Simulation summary

Formula & Case & Method & Remark & Lower bound on the imaginary barrier frequency ω‡ [1/cm] \\
\hline
α-cristobalite SiO2(101) with 4.9 single silanols per nm² & reaction O-Si(SiCl3)Cl2* + NH3 → O-SiCl2(NH2)* + SiHCl3 (co-reactant's ligand exchange; following O-H* + Si2Cl6 → O-Si(SiCl3)Cl2* + HCl; the grafted Si is bonded to one O of the surface; SiCl3 = trichlorosilyl), 1.63 nm² cell & r²SCAN+rVV10 & so low a frequency is only rough & 92 \\